Computed values

| Crystal | System | Method | Remark | Result |
|---|---|---|---|---|
| InAlP2, P-4m2 phase, with 6.25% of P replaced by C (1.4 × 10^21 cm^-3) | ordered alloy phase, periodic dopants in the neutral charge state, undoped r2SCAN lattice vectors, spin-orbit effects omitted | TASK on r²SCAN geometries | not checked against measurements | band velocity at the Fermi surface normalized to the undoped band's (corrected for the dopant array's band folding) 0.96; spectral weight of the unfolded band at the Fermi surface 98 %; C-projected weight of the band at EF 5.0 %; Fermi-surface band character from the original atom on the dopant site, before substitution 4.9 % |
| R3m γ-InSe with 6.25% P_Se (P concentration 1.1×10²¹ cm⁻³) | bulk layered crystal, periodic neutral dopants, site beside 3 In (lower half of its layer, along z), undoped r2SCAN+rVV10 lattice, site symmetry 3m, no SOC | HSE06 on r²SCAN+rVV10 geometries | not checked against measurements; another form is close in energy, and other methods may prefer it; the mass is rough, as the band is strongly mixed | band velocity at the Fermi surface normalized to the undoped band's (corrected for the dopant array's band folding) 1.02 |
| BAs (F-43m) with Si on 1.56% of the As sites (5.7×10²⁰ cm⁻³) | periodic array of neutral dopants, at the undoped r2SCAN lattice, no spin-orbit coupling | LAK on r²SCAN geometries | not checked against measurements | band velocity at the Fermi surface normalized to the undoped band's (corrected for the dopant array's band folding) 0.98; spectral weight of the unfolded band at the Fermi surface 96 %; Si-projected weight of the band at EF 2.1 %; Fermi-surface band character from the original atom on the dopant site, before substitution 0.8 % |
| cubic SrTiO3 (Pm-3m) with a 6.25% Sb fraction on the Ti sublattice (1.0×10²¹ cm⁻³) | neutral dopants on a regular lattice, r2SCAN cell of the dopant-free crystal, SOC off | TASK on r²SCAN geometries | not checked against measurements; forms that distort the whole host were lower | band velocity at the Fermi surface normalized to the undoped band's (corrected for the dopant array's band folding) 0.96; spectral weight of the unfolded band at the Fermi surface 85 %; Sb-projected weight of the band at EF 0.2 %; Fermi-surface band character from the original atom on the dopant site, before substitution 6.1 % |